- Ni2ScRuO6 (R3, rhombohedral), start: HSE06: G0W0@HSE06 HSE06+G0W0 band gap 2.34 eV, minimum spin-conserving direct band gap (HSE06+G0W0) 2.43 eV, exchange splitting of the conduction band minimum from G0W0 on top of HSE06 2.19 eV, energy separation between spin-up and spin-down valence band maxima from one-shot GW on HSE06 0.07 eV